Simulation summary

r²SCAN+rVV10 predicts that (2,4-dimethylpentadienyl)(ethylcyclopentadienyl)ruthenium adsorbed on methyl-functionalized amorphous SiO2 (model of SiOCH) with 2.8 Si-CH3/nm² and 1.4 OH/nm² (1.45 nm² cell) (remark: not checked against measurements; one patch of a glass that a learned potential made; the slab may have a lower form) has a molecular adsorption energy (negative if bound) of -0.97 eV.
ωB97X-D3(BJ) predicts that the gas-phase oxidative addition WCp2 + H2O → WHCp2(OH) has an activation entropy at 298 K and 1 bar (from separated reactants, triplet path) of -140.5 J/(mol K) and a zero-point contribution to the activation enthalpy (from separated reactants, triplet path) of -2.0 kJ/mol.